With GGA-PBE, we obtain for NiCu in P-6m2 an average band velocity magnitude at EF of 3.310 10⁵ m/s.
With optB88-vdW, we obtain for AuInSe2 in P3m1 (remark: doubtful) an average band velocity magnitude at EF of 3.669 10⁵ m/s.
With DFT-LDA, we obtain for GeTe in P63/mmc an average band velocity magnitude at EF of 6.758 10⁵ m/s and an energy relative to the rock-salt phase of 63.51 meV/atom.
Calculations on CdIn in P-6m2 with GGA-PBE (remark: doubtful) yield an average band velocity magnitude at EF of 12.66 10⁵ m/s.